With optB88-vdW//rev-vdW-DF2, we obtain for Ru(PF₃)₅(g) + 15 CH₃CH(CH₃)OH(g) → Ru(s) + 15 CH₃C(CH₃)O(g) + 5 PH₃(g) + 15 HF(g) (remark: this method missed its lab check, putting depositions too far uphill) a reaction energy from total electronic energies of 20.38 eV, a Δ_rG at 200 °C, p_i = 1 bar for every gas of 2.80 eV, a Δ_rG at 300 °C, p_i = 1 bar for every gas of -0.29 eV and a Δ_rG at 400 °C, p_i = 1 bar for every gas of -3.39 eV.
Calculations on the reaction 1/2 AlH3(N(CH3)3)(g) + 1/2 [IrCl3]2(g) → Ir(s) + 1/2 AlCl3(g) + 1/2 N(CH3)3(g) + 3/2 HCl(g) with RPBE//rev-vdW-DF2 (remark: this method missed its lab check, putting depositions too far uphill) yield a reaction energy from total electronic energies of -3.37 eV, a Δ_rG at 200 °C, p_i = 1 bar for every gas of -4.35 eV, a Δ_rG at 300 °C, p_i = 1 bar for every gas of -4.55 eV and a Δ_rG at 400 °C, p_i = 1 bar for every gas of -4.74 eV.